[PBE0-D3(BJ)//ωB97X-D3(BJ)] gas-phase ligand exchange TaH3Cp2 + SiH2Cl2 → TaH2Cp2Cl + SiH3Cl (remark: not checked against measurements; part of the path wasn't followed, so the barrier may be higher): ΔH‡ (298 K, singlet path, vs. separated reactants) = 75.3 kJ mol⁻¹